Simulation summary

r²SCAN gives SiO2 in P4_12_12 (α-cristobalite structure, shear system (011)[100], remaining stresses zero) a distance between the Si-O neighbours that the load stretches most (at 0% shear strain) of 1.613 Å, a distance between the Si-O neighbours that the load stretches most (at 1.4% shear strain) of 1.614 Å, a distance between the Si-O neighbours that the load stretches most (at 3.5% shear strain) of 1.615 Å, a distance between the Si-O neighbours that the load stretches most (at 7% shear strain) of 1.617 Å, a distance between the Si-O neighbours that the load stretches most (at 10.5% shear strain) of 1.619 Å and a distance between the Si-O neighbours that the load stretches most (at 14% shear strain) of 1.622 Å.